Task: estimate the r²SCAN+rVV10 result for the (110) face of MgNi2Ga (#123) (film 4.1 angstroms in thickness) (remark: doubtful).
Answer: density of states within about 0.2 eV of the Fermi level 0.786 states/eV per atom

Task: estimate the hybrid DFT (HSE06) result for the (100) face of FePdNi4 (#12) (film 11.3 angstroms in thickness).
Answer: density of states within about 0.2 eV of the Fermi level 0.284 states/eV per atom, spin polarisation near the Fermi level -17.59 % and largest spin moment on one atom 3.503 μB

Task: estimate the DFT (r2SCAN) result for TiAu4 (#87) (remark: doubtful: the average over energy may be far from the value at the Fermi level itself, and can even change the other way).
Answer: density of states within about 0.2 eV of the Fermi level 0.649 states/eV per atom

Task: estimate the r²SCAN+D4 result for the (11-20) surface of In3AlP4 (R-3m) (7.6 Å film).
Answer: density of states within about 0.2 eV of the Fermi level 0.370 states/eV per atom

Task: estimate the hybrid DFT (HSE06) result for the (110) face of Zr5TiZn4 (#123) (film 4.6 angstroms in thickness).
Answer: density of states within about 0.2 eV of the Fermi level 0.598 states/eV per atom

Q: What does DFT (r2SCAN) give for the (010) face of Ca2PtP (#38) (film 6.4 angstroms in thickness)?
A: The density of states within about 0.2 eV of the Fermi level is 0.578 states/eV per atom.

Q: What does SOGGA give for the (101) face of AgSn4 (#125) (film 4.4 angstroms in thickness) (remark: doubtful)?
A: The density of states within about 0.2 eV of the Fermi level is 0.392 states/eV per atom.

Task: estimate the hybrid DFT (HSE06) result for the (11-20) face of PtPd2Au (#12) (film 5.6 angstroms in thickness).
Answer: density of states within about 0.2 eV of the Fermi level 0.691 states/eV per atom

Task: estimate the vdW-DF-cx result for a thin film exposing the (110) face of Y5Te (≈13 Å thick, Y → La substitution at the outermost Y sites).
Answer: density of states within about 0.2 eV of the Fermi level 1.322 states/eV per atom

Q: What does DFT (r2SCAN) give for the (001) surface of Sc2Pd3Au4 (C2/m) (8.0 Å film)?
A: The density of states within about 0.2 eV of the Fermi level is 0.391 states/eV per atom.

Q: What does DFT-PBEsol give for the (0001) face of TiZn6 (#166) (film 20.7 angstroms in thickness)?
A: The density of states within about 0.2 eV of the Fermi level is 0.476 states/eV per atom.

Task: estimate the DFT-PBEsol result for the (10-10) face of BaCu2Si (#194) (film 7.2 angstroms in thickness) (remark: doubtful).
Answer: density of states within about 0.2 eV of the Fermi level 0.308 states/eV per atom

Task: estimate the HISS result for the (11-20) surface of Ag5Al3 (R3m) (5.8 Å film).
Answer: density of states within about 0.2 eV of the Fermi level 0.209 states/eV per atom

Q: What does DFT (r2SCAN) give for the (111) surface of Ir6Al2B (Fm-3m) (13.6 Å film)?
A: The density of states within about 0.2 eV of the Fermi level is 0.598 states/eV per atom.

Q: What does hybrid DFT (HSE06) give for the (11-20) face of V2AlN (#194) (film 7.1 angstroms in thickness)?
A: The density of states within about 0.2 eV of the Fermi level is 0.458 states/eV per atom.

Q: What does DFT (LDA) give for the (010) face of La2CoAg (#11) (film 11.1 angstroms in thickness)?
A: The density of states within about 0.2 eV of the Fermi level is 0.935 states/eV per atom.

Task: estimate the DFT-PBEsol result for the (110) surface of TiWMoAl (F-43m) (8.8 Å film).
Answer: density of states within about 0.2 eV of the Fermi level 0.737 states/eV per atom

Task: estimate the DFT-PBEsol result for CaCoPdGe2 (#119).
Answer: density of states within about 0.2 eV of the Fermi level 0.588 states/eV per atom, spin polarisation near the Fermi level 10.91 %, shear modulus (Hill average) 44.42 GPa, Young's modulus (Hill average) 115.7 GPa, elastic constant C11 146.5 GPa and elastic constant C12 50.64 GPa

Task: estimate the mTASK result for AuZn4Ga (#123).
Answer: density of states within about 0.2 eV of the Fermi level 0.202 states/eV per atom

Q: What does DFT (r2SCAN) give for NpNi2Ge2 (I4/mmm) (remark: not the ground state)?
A: The density of states within about 0.2 eV of the Fermi level is 1.017 states/eV per atom, the spin polarisation near the Fermi level is -5.19 % and the largest spin moment on one atom is 3.754 μB.

Task: estimate the rVV10 result for an atomically thin sheet of Mo3VSe7Te (#8) (1-layer slab).
Answer: density of states within about 0.2 eV of the Fermi level 0.575 states/eV per atom

Task: estimate the hybrid DFT (HSE06) result for SmAgPb (#186) (remark: doubtful).
Answer: density of states within about 0.2 eV of the Fermi level 1.373 states/eV per atom

Task: estimate the HSE03 result for BaRhPdBi2 (#11).
Answer: density of states within about 0.2 eV of the Fermi level 0.525 states/eV per atom

Task: estimate the DFT-PBEsol result for the (100) face of ZrNiCuSi2 (#119) (film 5.6 angstroms in thickness).
Answer: density of states within about 0.2 eV of the Fermi level 0.941 states/eV per atom

Task: estimate the hybrid DFT (HSE06) result for the (001) surface of Zr2Ti3C5 (Immm) (7.9 Å film).
Answer: density of states within about 0.2 eV of the Fermi level 0.200 states/eV per atom

Task: estimate the hybrid DFT (HSE06) result for the (110) face of Mg2NiCu (#225) (film 8.7 angstroms in thickness).
Answer: density of states within about 0.2 eV of the Fermi level 0.349 states/eV per atom

Task: estimate the DFT (LDA) result for the (100) face of LaSnO (#129) (film 8.1 angstroms in thickness).
Answer: density of states within about 0.2 eV of the Fermi level 0.236 states/eV per atom

Task: estimate the vdW-DF-cx result for the (001) face of Zr2PtGe2 (#12) (film 17.4 angstroms in thickness).
Answer: density of states within about 0.2 eV of the Fermi level 0.641 states/eV per atom

Q: What does DFT (r2SCAN) give for the (100) face of Rh2Pt (#139) (film 5.4 angstroms in thickness) (remark: doubtful)?
A: The density of states within about 0.2 eV of the Fermi level is 1.964 states/eV per atom.

Q: What does DFT (r2SCAN) give for the (010) face of Ca2CuGe2 (#12) (film 8.6 angstroms in thickness)?
A: The density of states within about 0.2 eV of the Fermi level is 0.397 states/eV per atom.

Task: estimate the HSEsol result for the (110) face of La2Ni2Au (#65) (film 11.3 angstroms in thickness).
Answer: density of states within about 0.2 eV of the Fermi level 0.648 states/eV per atom

Q: What does DFT-PBEsol give for the (11-20) surface of BaSrCuGe (R3m) (4.3 Å film)?
A: The density of states within about 0.2 eV of the Fermi level is 0.667 states/eV per atom.